First-principles data

PBEsol on HSE06 geometries gives Tc_Ti in rutile TiO2 (charge +1, spin 1, about C2 symmetry, nucleus: Ti with 6 O at 1.88 to 2.03 Å, 3.01 Å from the atom with the most spin, mean of 2 alike) (remark: hardly checked against measurements for such a metal) an isotropic hyperfine parameter a for ⁴⁷Ti of -5.40 MHz and a ⁴⁷Ti anisotropic hyperfine coupling b (A∥ = a + 2b) of -0.40 MHz.